Simulation summary

arsenic trisulfide (As$_{2}$S$_{3}$) [C2/m], C$_\text{As}$ (6-fold site), 1 in every 12 substituted by r2SCAN+D3(BJ) → unit-cell parameter a 13.08 Å, cell length b 3.588 Å, lattice parameter c 9.309 Å, doped-site bond distance d$_{avg}$, averaged over the 6 nearest neighbours 2.411 Å, relative change in volume per atom -0.083 %
indium (In) [I4/mmm] by LDA (VWN)+SOC → D(E) averaged from about 0.2 eV below to about 0.2 eV above E$_{F}$ 0.469 states/eV per atom, mean Fermi velocity ⟨v$_{F}$⟩ 14.52 10⁵ m/s
HfTiSi$_{4}$ [F222], neutral Vac$_\text{Ti}$, 36-atom host supercell, chemical potentials taken from the elemental phases by DFT (PBEsol) → formation enthalpy 4.35 eV
In$_{2}$TeS [Pmn2$_{1}$], (110)-oriented surface, thickness t = 7.8 Å by DFT (PBE) → electron affinity 4.61 eV
mercurous sulfate (Hg$_{2}$SO$_{4}$) [P2/c], neutral Vac$_\text{O}$ (site 1 of 2), simulation box of 28 atoms by HSE06@PBE → calculated largest energy gap near the Fermi level 3.163 eV, calculated highest occupied to lowest unoccupied eigenvalue gap 3.163 eV
RuPdGe$_{2}$ [P2$_{1}$] by DFT (PBE) → shortest nearest-neighbor distance 2.471 Å
ZnCd$_{3}$Se$_{4}$ [I$\bar{4}$2m], isolated sheet, 3-layer by DFT (LDA) → ionisation energy 5.89 eV
IrCo [R$\bar{3}$m], (11$\bar{2}$0)-oriented surface, thickness t = 9.2 Å by MACE-MPA-0 (machine-learned potential) → surface energy 2.56 J/m2
InGaO3 [R-3], (0001) surface, 18.8 Å film by HSE06@PBE → electron affinity 4.23 eV
W$_{2}$MoReS$_{8}$ [Pm] by DFT (PBEsol) (remark: doubtful: it includes the strain energy of another functional's geometry) → formation energy from the elements -0.77 eV atom⁻¹
Sn3GeSi2N8 [Pm], neutral Si vacancy (site 2 of 2), 28-atom cell by DFT (PBEsol) (remark: doubtful: the moment doesn't fit the electron count, so bands are partly filled on this k-mesh) → net μ$_{spin}$ per cell 2.5 Bohr magnetons, maximum spin magnetic moment on a single atom 0.608 Bohr magnetons
orthorhombic ordered In0.25Al0.25Ga0.5 [No. 47] by DFT (PBEsol) (remark: doubtful: it includes the strain energy of another functional's geometry) → formation energy referenced to the Pmmm phases of InAl$_{3}$ and InGa$_{3}$ -1.447 meV per atom
CsRbPdCl$_{6}$ [F$\bar{4}$3m] by WC → electron band mass 0.79 mₑ
gold(I) bromide (AuBr), isolated sheet by DFT (PBEsol) → ionisation energy 5.21 eV
Sr$_{2}$Pd$_{2}$In [C2/c] by DFT (r2SCAN) → D(E) averaged from about 0.4 eV below to about 0.4 eV above E$_{F}$ 0.436 states/eV per atom
Ga$_{2}$AlB$_{2}$P$_{5}$ [R3m] by PBE+D3(BJ) → m$_{h}$* (harmonic average over directions) 0.311 mₑ
GaAlN$_{2}$ [P3m1], (11$\bar{2}$0)-oriented surface, thickness t = 7.9 Å by DFT (PBE) → average nearest-neighbor distance 1.872 Å, slab thickness between the outermost nuclei 6.460 Å, shortest nearest-neighbor distance 1.803 Å
YThN$_{2}$ [P4/mmm] by r2SCAN+SOC → V/N 16.1 Å³ per atom
GaB5As6 [Cm] by DFT (r2SCAN) → unit-cell parameter a 13.04 Å, cell length b 3.457 Å, lattice parameter c 8.332 Å
SnSiO$_{4}$ [C222$_{1}$], neutral Si$_\text{Sn}$, simulation box of 24 atoms by HSE06@PBE → calculated largest energy gap near the Fermi level 5.169 eV, calculated highest occupied to lowest unoccupied eigenvalue gap 5.169 eV
Cu2Al3 [P-3m1], (0001) surface, 10.1 Å film by PBEsol+D3(BJ) (remark: doubtful: it includes the strain energy of another functional's geometry) → surface energy 1.94 J/m2
wurtzite cadmium sulfide [P6$_{3}$mc], (10$\bar{1}$0)-oriented surface, thickness t = 14.3 Å by PBE0@PBE → calculated bandgap 2.99 eV [experimental value: bulk CdS (P63mc): band gap 2.42 eV (bulk)]
K$_{2}$PtH$_{4}$ [I4/mmm], (100)-oriented surface, thickness t = 8.5 Å by PET-OMat-S (machine-learned potential) → surface energy 0.23 J/m2
SiGe [Cm], neutral Ge$_\text{Si}$ (next to 3 Ge and 1 Si), in-plane biaxial strain of -2%, (11$\bar{2}$0) orientation (pseudocubic {110}), 32-atom simulation cell, Ge-rich growth conditions by SevenNet-0+D3(BJ) (machine-learned potential) → formation enthalpy -0.02 eV